A neutral Mg-on-Ir antisite in Mg3La3Ir2Au (P31m) (27-atom cell, from the pure elements) was studied in r2SCAN (remark: doubtful: it includes the strain energy of another functional's geometry), where its E_f equals 2.50 eV.